First-principles data

Calculations on Li2PdO2 [Immm] (-2.25% uniaxial strain along [010]) with LAK yield an average electron effective mass of 0.96 m0.
Calculations on the indium aluminum nitride In₂AlN₃ [P3̄m1] (+1.2% uniaxial strain along [0001]) with PBEsol yield a hole effective mass mh* harmonically averaged over directions of 0.655 m0, a polycrystalline shear modulus in the Voigt-Reuss-Hill approximation of 114.9 GPa, a VRH-averaged elastic modulus E of 287.9 GPa, an elastic stiffness coefficient c11 of 362.5 GPa and an elastic stiffness coefficient c12 of 131.3 GPa.
With r2SCAN, we obtain for MAX-phase Nb₂CGa a formation energy per atom of -0.64 eV per atom.
With r2SCAN, we obtain for the lanthanum gold germanide LaAuGe [P6₃mc] (at 0.5 GPa) a volume change of -0.617 %.